DFT results

With ωB97X-D3(BJ), we obtain for the transition state of the gas-phase protolysis HfCl3I + HI → HfCl2I2 + HCl (singlet path) an interatomic distance R(Hf-Cl) of the cleaving bond of 2.53 Å, a Mayer bond index of the breaking Hf···Cl bond of 0.67, an interatomic distance R(H-I) of the cleaving bond of 1.83 Å, a Mayer bond index of the breaking H···I bond of 0.54, a length of the forming Hf–I bond of 2.92 Å and a Mayer bond order (MBO) of the Hf–I bond being formed of 0.59.
With ωB97X-D3(BJ), we obtain for the bimolecular gas-phase exchange Hf(CH₃)₂Cl₂ + Al(CH₃)₃ → Hf(CH₃)₃Cl + Al(CH₃)₂Cl an internuclear separation of the reacting Hf–Cl bond in the first reactant of 2.34 Å, a Mayer bond index for the Hf-Cl bond that reacts in the first reactant of 1.10, a Hirshfeld charge q_Hf in reactant 1 of 0.72 e, a length of the reacting Al–C bond in the second reactant of 1.96 Å, a Mayer bond order (MBO) of the reactive Al–C bond in the second reactant of 1.05 and a net atomic charge of Al in the second reactant from Hirshfeld analysis of 0.59 e.